First-principles data

DD-RSH-CAM predicts that a neutral antimony monovacancy (V_Sb) (site 1 of 5) in Ga2Al4AsSb5 (C2, no. 5) (36 atoms per supercell) (remark: doubtful: a hybrid seldom loses a moment, so this one has probably kept a false state from its start) has a net spin magnetisation per cell of 0.000 μ_B and a highest spin moment of any atom of 0.000 μ_B. LDA gives a neutral boron monovacancy (V_B) in BaGa2B2O7 (Cmcm, no. 63) (24 atoms per supercell) a net spin magnetisation per cell of 2.999 μ_B and a highest spin moment of any atom of 0.787 μ_B. rVV10 gives Nb substituting for Si in SiTe2 (C2/c) (1 in 12) (remark: doubtful: the moment doesn't fit the electron count, so bands are partly filled on this k-mesh) a net spin magnetisation per cell of 0.750 μ_B and a highest spin moment of any atom of 0.476 μ_B. r²SCAN gives a neutral palladium monovacancy (V_Pd) in CmPd3 (Pm-3m, no. 221) (32 atoms per supercell) a net spin magnetisation per cell of 0.000 μ_B and a highest spin moment of any atom of 6.763 μ_B. PBEsol gives substitutional cobalt on the silicon site (Co_Si) in Cu2SiS3 (Cmc21, no. 36) (x_Co = 16.7%) (remark: doubtful: the moment doesn't fit the electron count, so bands are partly filled on this k-mesh) a net spin magnetisation per cell of 1.873 μ_B and a highest spin moment of any atom of 1.333 μ_B. LDA+U predicts that V substituting for Ga (site 2 of 2) in γ-GaSe (R3m) (25% V) (remark: doubtful: the moment doesn't fit the electron count, so bands are partly filled on this k-mesh) has a net spin magnetisation per cell of 2.49 μ_B and a highest spin moment of any atom of 2.429 μ_B. r2SCAN+D3(BJ) gives a neutral magnesium monovacancy (V_Mg) in CsRbMgSn (Amm2, no. 38) (32 atoms per supercell) a net spin magnetisation per cell of 2 μ_B and a highest spin moment of any atom of 0.311 μ_B. TASK predicts that substitutional tantalum on the tungsten site (Ta_W) in Mg3WO6 (P21/c, no. 14) (1 out of 4) has a net spin magnetisation per cell of 0.998 μ_B and a highest spin moment of any atom of 0.191 μ_B. r²SCAN gives neutral antisite manganese on the chlorine sublattice (Mn_Cl) (site 2 of 2) in Na2PbMnCl6 (R3, no. 146) (30 atoms per supercell) a net spin magnetisation per cell of 19 μ_B and a highest spin moment of any atom of 4.551 μ_B. PBEsol gives a neutral La vacancy in KLaTi2O6 (Imm2) (40-atom cell) a net spin magnetisation per cell of 3 μ_B and a highest spin moment of any atom of 0.185 μ_B. r²SCAN gives substitutional niobium on the lanthanum site (Nb_La) in rhombohedral perovskite lanthanum aluminum oxide (1 out of 8) a net spin magnetisation per cell of 2 μ_B and a highest spin moment of any atom of 1.505 μ_B. r²SCAN predicts that a neutral Ge vacancy in UGeO4 (I41/a) (24-atom cell) has a net spin magnetisation per cell of 4 μ_B and a highest spin moment of any atom of 1.100 μ_B. r²SCAN predicts that a neutral P interstitial in InGa3Al2P6 (C2) (36-atom cell) has a net spin magnetisation per cell of 1 μ_B and a highest spin moment of any atom of 0.192 μ_B. r2SCAN+D3(BJ)-ATM gives substitutional strontium on the calcium site (Sr_Ca) (site 1 of 2) in Ca2RuAgO6 (R3, no. 146) (1 out of 14) a net spin magnetisation per cell of 7 μ_B and a highest spin moment of any atom of 1.320 μ_B. HSE06 gives Ge substituting for In in MnAgIn2Te4 (I-42m) (1 in 8) a net spin magnetisation per cell of 17.85 μ_B and a highest spin moment of any atom of 4.438 μ_B. PBEsol predicts that a neutral yttrium monovacancy (V_Y) (site 1 of 2) in Y3Sc4N7 (R-3m, no. 166) (42 atoms per supercell) (remark: doubtful: it relaxed to a cell whose proportions differ from the given one's by over 8%) has a net spin magnetisation per cell of 1.799 μ_B and a highest spin moment of any atom of 0.284 μ_B. AM05 predicts that Ni substituting for Si in MgCu2SiS4 (Pmn21) (1 in 4) has a net spin magnetisation per cell of 1.998 μ_B and a highest spin moment of any atom of 0.960 μ_B. PBEsol gives a neutral zinc monovacancy (V_Zn) in Mg3ZnO4 (C2/m, no. 12) (32 atoms per supercell) a net spin magnetisation per cell of 2 μ_B and a highest spin moment of any atom of 0.207 μ_B. r²SCAN gives a neutral bromine monovacancy (V_Br) in a sheet of Cu2SnBr6 (36 atoms per supercell) a net spin magnetisation per cell of 1 μ_B and a highest spin moment of any atom of 0.159 μ_B. rVV10 predicts that substitutional rhodium on the molybdenum site (Rh_Mo) in 2H-molybdenum(IV) selenide (1 out of 8) (remark: doubtful: the moment doesn't fit the electron count, so bands are partly filled on this k-mesh) has a net spin magnetisation per cell of 1.603 μ_B and a highest spin moment of any atom of 0.489 μ_B. r2SCAN+D4 gives a neutral fluorine monovacancy (V_F) (next to 1 Al) in Na2MgAlF7 (Imma, no. 74) (44 atoms per supercell) a net spin magnetisation per cell of 1 μ_B and a highest spin moment of any atom of 0.047 μ_B. PBEsol gives a neutral lithium monovacancy (V_Li) in lithium fluoride (I4/mmm, no. 139) (biaxial ε∥ = -1.6% on (001), 32 atoms/cell) a net spin magnetisation per cell of 0.999 μ_B and a highest spin moment of any atom of 0.087 μ_B. r2SCAN+D3(BJ)-ATM predicts that substitutional thallium on the mercury site (Tl_Hg) in CdHgTe2 (P3m1, no. 156) (1 out of 9) (remark: doubtful) has a net spin magnetisation per cell of 0.500 μ_B and a highest spin moment of any atom of 0.088 μ_B. r²SCAN gives S substituting for I (4-fold site) in BaI2 (P31m) (1 in 18) a net spin magnetisation per cell of 0.995 μ_B and a highest spin moment of any atom of 0.397 μ_B. PBEsol predicts that a neutral Sn vacancy in Cd3SnTe4 (I-42m) (32-atom cell) (remark: doubtful: the moment doesn't fit the electron count, so bands are partly filled on this k-mesh) has a net spin magnetisation per cell of 0.500 μ_B and a highest spin moment of any atom of 0.072 μ_B. PBEsol gives substitutional phosphorus on the oxygen site (P_O) (site 6 of 6) in Ca2LaNbO6 (Pc, no. 7) (1 out of 24) a net spin magnetisation per cell of 1 μ_B and a highest spin moment of any atom of 0.410 μ_B. vdW-DF2 gives substitutional indium on the zinc site (In_Zn) in Ba3Zn2P4 (C2/m, no. 12) (1 out of 8) (remark: doubtful) a net spin magnetisation per cell of 0.162 μ_B and a highest spin moment of any atom of 0.005 μ_B. r2SCAN+D3(BJ) predicts that substitutional nitrogen on the oxygen site (N_O) (site 1 of 3) in Y3O4Cl (Cmcm, no. 63) (1 out of 16) has a net spin magnetisation per cell of 1 μ_B and a highest spin moment of any atom of 0.729 μ_B. r²SCAN gives substitutional zinc on the palladium site (Zn_Pd) (site 2 of 5) in MnPd14Ga (P4/mmm, no. 123) (1 out of 28) (remark: doubtful) a net spin magnetisation per cell of 12.99 μ_B. r²SCAN predicts that a neutral fluorine monovacancy (V_F) (6-fold site) in Cs2MoF5 (P4/mmm, no. 123) (32 atoms per supercell) (remark: doubtful) has a net spin magnetisation per cell of 0.997 μ_B and a highest spin moment of any atom of 2.533 μ_B. PBEsol gives substitutional lead on the indium site (Pb_In) (site 2 of 3) in In3Ga4AlN8 (R3m, no. 160) (1 out of 9) (remark: doubtful) a net spin magnetisation per cell of 0.118 μ_B and a highest spin moment of any atom of 0.026 μ_B. LDA predicts that substitutional iodine on the sulfur site (I_S) in KCuS (Pnma, no. 62) (1 out of 8) (remark: doubtful: the moment doesn't fit the electron count, so bands are partly filled on this k-mesh) has a net spin magnetisation per cell of 0.779 μ_B and a highest spin moment of any atom of 0.082 μ_B.